Calculated properties

| Formula | System | Theory | Remark | Change in apparent activation energy relative to the clean surface, both measured from the gas phase [eV] |
|---|---|---|---|---|
| reaction Ru(C2H5)Cp(CO)2* → Ru(C2H5)Cp(CO)* + CO* on Ru(10-15) precovered with 1.8 (Cp) per nm² | supercell area of 1.69 nm² | RPBE//rev-vdW-DF2 | it binds differently on the clean surface | 0.22 |
| reaction Mo(CH2CHCH2)Cp(CO)2* → Mo(CH2CCH2)Cp(CO)2* + H* on Mo(321) precovered with 1.8 (Cp) per nm² | supercell area of 1.67 nm² | optB88-vdW//rev-vdW-DF2 | the same calculation in rev-vdW-DF2 missed its lab check on clean surfaces' barriers; the clean surface was searched harder than the layer; it binds differently on the clean surface | 1.04 |